Calculated properties

crystal; symmetry; system; functional; remark; result
Cs₂CrF₆; Fm-3m; (110) face, t_film = 9.4 Å; r2SCAN; doubtful: the cells may differ in a second way, such as a distortion that only some of them made, so their differences needn't come from the stated change; "mean distance to the nearest neighbour 2.103 Å; shortest distance between two atoms 1.810 Å"
TaS₂H; R3m; Hᵢ⁰ defect, 28 atoms per supercell, pure elements as reference; MS-B86bl; doubtful: it includes the strain energy of another functional's geometry; formation energy 2.22 eV
Y₂RuNi₃P₄; P-4m2; Pᵢ⁰ defect, cell size N_atoms = 30; SOGGA11; -; density of states within about 0.4 eV of the Fermi level 0.435 states/eV per atom
BaBi₅; Immm; (100) face, t_film = 10.1 Å; HSE06; -; theoretical band gap 0.00 eV
ScCu₂Si; Cmcm; Vac_Si⁰ defect, 32 atoms per supercell, pure elements as reference; HSE06; doubtful: it includes the strain energy of another functional's geometry; formation energy 1.95 eV
TaWMo₄Al₂; R-3m; (11-20) face, t_film = 6.6 Å; r2SCAN; -; surface energy 2.45 J/m²
CsAcSSe; R3m; (11-20) face, t_film = 4.5 Å; HSE06; -; theoretical band gap 3.19 eV
δ′-Ti2N; I41/amd; Sb substituting for Ti, 1 in 20; HSE06; -; density of states within about 0.4 eV of the Fermi level 0.365 states/eV per atom